According to r2SCAN+rVV10 with HSE06 band edges, the MgO(100) (Fm-3m)/InSe(0001) (P-6m2) heterointerface has a valence offset (film less substrate) of -0.54 eV and a conduction offset (film less substrate) of 5.05 eV.
According to DFT-r2SCAN, Zn_Ga substitutional defect at the interface between Pt(001) and GaAs(001) (impurity sheet density 1.56×10¹⁴ cm⁻²) (remark: an idealized interface; this method failed its lab check on Si and Ge) has an energy relative to the main interface site (in place of Ga, in the interior of GaAs) of 0.46 eV, an energy relative to the main interface site (in place of Ga, in the seventh atomic layer of GaAs) of 0.35 eV, an energy relative to the main interface site (in place of Ga, in the third atomic layer of GaAs) of 0.00 eV and an energy relative to the main interface site (in place of Ga, in the first atomic layer of GaAs) of 0.21 eV.
According to r2SCAN+rVV10, a TiIr<sub>3</sub>(100) (Pm-3m)/TiPtSn(100) (F-43m) stack has a shortest distance across of 2.61 Å and an interface dipole of 0.58 eV.
At the r2SCAN with HSE06 band edges level, crystalline RuW on amorphous HfO2 with 4.5 O/nm² between them (remark: a learned potential made the glass; doubtful) shows a hole barrier of 3.364 eV.